Computed values

A N-for-O substitution in ordered Hf₀.₅Zr₀.₅O₂ (Pc) (on the O site with 2 Hf + 1 Zr neighbours at a mean 2.11 Å, net spin 1 μB at charge 0 and 0 μB at charge -1, in a metastable form at charge -1) was studied in hybrid DFT (HSE06) (remark: one charge is never the lowest (negative U); the host also self-traps holes; such values missed their lab check), where its free-to-bound emission linewidth at 0 K (hole capture in charge state -1) equals 0.54 eV.